K4TlI5 (I4/mmm) by r2SCAN+rVV10 → formation energy -1.50 eV per atom
Pt2CuAu6 (C2/m, #12) by DFT-r2SCAN → optical absorption per unit volume of a small spherical particle in water between 400 and 700 nm 20 μm²/μm³, optical absorption per unit volume of a small spherical particle in water between 700 and 1350 nm 4.7 μm²/μm³
C15H13Br2CoN5S (P-1, #2) by r2SCAN+rVV10 → distance between the nearest cobalt and bromine atoms 2.36 angstrom
Zn2Ga6Sn (C2/m, #12) by DFT-r2SCAN → Zn 3d partial density of states at the Fermi level per eV per Zn atom 0.011, Ga 4s partial density of states at the Fermi level per eV per Ga atom 0.081, Ga 4p partial density of states at the Fermi level per eV per Ga atom 0.29, Sn 5s partial density of states at the Fermi level per eV per Sn atom 0.066, Sn 5p partial density of states at the Fermi level per eV per Sn atom 0.43
La2Ru2GaSn (Cm, #8) by DFT-r2SCAN → unscreened free-electron (Drude) plasma energy 3.11 eV, lowest of the three principal unscreened plasma energies 2.58 eV, lowest volume plasmon energy Ep 14.43 eV, solar absorptance of an opaque sample 48 %, daylight transmittance of a 10 nm film 23 %, spectral width of the indefinite-permittivity range 0.00 eV
X2-Er2SiO5 (C2/c) by DFT-r2SCAN → distance between the nearest silicon and oxygen atoms 1.61 angstrom, distance between the nearest erbium and oxygen atoms 2.17 angstrom
CeNiSnH (Pnma) by DFT-r2SCAN → d ln M/d ln V 1.07, hydrostatic bulk modulus 77.1 GPa
PbHgTi2O6 (C2/c, #15) by DFT-r2SCAN → 3d orbital population per Ti atom (occupied states) 2.0, occupied Ti 3d band centre relative to the VBM -3.48 eV, 2p orbital population per O atom (occupied states) 4.9, occupied O 2p band centre relative to the VBM -2.82 eV
Ba4La2Ti3Nb2O18 (R-3m, #166) by DFT-r2SCAN → Bader partial charge averaged over Ba sites 1.59 e, Bader partial charge averaged over La sites 2.21 e, Bader partial charge averaged over Ti sites 2.33 e, Bader partial charge averaged over Nb sites 2.79 e, Bader partial charge averaged over O sites -1.30 e
KBaPuO4 (I4mm, #107) by r2SCAN+U → computed band gap Eg 1.91 eV
BaGe2O5 (Cmce) by r2SCAN shifted to the HSE06 gap → refractive index for 589 nm light polarised parallel to the a-axis 1.93, refractive index at 589 nm for light polarized along b 1.93, n (E ∥ c, λ = 589 nm) 1.90
MgCu2Au6 (C2/m, #12) by DFT-r2SCAN → distance between the nearest magnesium and gold atoms 2.68 angstrom, distance between the nearest copper and gold atoms 2.76 angstrom